Computed values

Task: estimate the r2SCAN+rVV10 result for GaLaSe2 (space group Pm, No. 6).
Answer: mh* (20° from a*) 0.28 m_e, effective mass of holes in the b direction 0.48 m_e and m*h (8° off [10−1]) 0.66 m_e

Q: What does r2SCAN+rVV10 give for TiBi2K3Te6 (space group C2/m, No. 12)?
A: The magnetic ordering (Curie) temperature is 8.2 K, the T_ord (mean field) is 20 K, the Weiss constant θ is 20 K and the bandwidth of spin-wave excitations is 20 meV.

Task: estimate the r2SCAN result for La3Ga2Si (space group Pnma).
Answer: heat of formation -0.67 eV atom⁻¹

Task: estimate the r2SCAN+rVV10 result for Ni3Ba2 (space group P-3m1, No. 164).
Answer: absorption cross section per particle volume (C_abs/V) for a small sphere immersed in water, 400 to 700 nm 25 μm²/μm³ and absorption cross section per particle volume (C_abs/V) for a small sphere immersed in water, 700 to 1350 nm 8.2 μm²/μm³

Task: estimate the r2SCAN result for AlFeCu2 (space group P4/mmm, No. 123).
Answer: CIELAB lightness L* 84, a* 3, b* coordinate in CIELAB colour space 0.00 and chroma in the CIE L*a*b* colour space 3

Task: estimate the r2SCAN+rVV10 shifted to the HSE06 gap result for C16H28CoN10O10 (space group P-1, No. 2).
Answer: refractive index at 589 nm in a direction 20° from the a axis 1.53, refractive index at 589 nm for light polarized at 47° to b 1.62 and refractive index at 589 nm for light polarized at 44° to b 1.65

Q: What does r2SCAN give for Li2SrNbF8 (space group I-4)?
A: The Nb 4d electron count per atom (filled states) is 2.5, the band center ε_4d − E_VBM of occupied Nb states is -5.35 eV, the F 2p electron count per atom (filled states) is 5.7 and the band center ε_2p − E_VBM of occupied F states is -6.08 eV.

Q: What does r2SCAN with spin–orbit coupling give for HfLa2N2Se2 (space group I4/mmm, No. 139)?
A: The r2SCAN band gap with spin-orbit coupling is 1.04 eV.